With r2SCAN+rVV10 with HSE06 band edges, we obtain for I4/mmm MoSi2(001) on I4/mmm La2O2Te(101), fit 2 (remark: this method failed a lab check: a barrier's change between two metals on one substrate) a ΦBn of 2.29 eV and a ΦBp of 0.323 eV.
Calculations on CoSi2 on SiGe(001) with r2SCAN with HSE06 band edges yield a ΦBn of 0.717 eV and a ΦBp of 0.317 eV.
With r2SCAN+rVV10 with HSE06 band edges, we obtain for Pd4Se(001) [P-42_1c] on a calcium tungstate (001) [I4_1/a] substrate (remark: this method failed a lab check: a barrier's change between two metals on one substrate) a ΦBn of 1.15 eV and a ΦBp of 4.43 eV.
With r2SCAN with HSE06 band edges, we obtain for platinum/AlGaSb2(110) (remark: this method failed a lab check: a barrier's change between two contacts on one III–V crystal; this method failed a lab check: a barrier's change between two nitrides or other such compounds on Si or Ge) a ΦBn of 0.538 eV and a ΦBp of 0.310 eV.